First-principles data

c-Si, substitutional gallium atom next to a substitutional boron atom, charge 0, C3v symmetry by r2SCAN meta-GGA (remark: the structure may be metastable in r2SCAN; the ground state's spin is unsure; the structure changed as it relaxed) -> mean B–Si distance over 3 neighbors of the defect B atom in a 64-site cell with one k-point 2.048 Å, total magnetic moment (spin contribution) 0 Bohr magnetons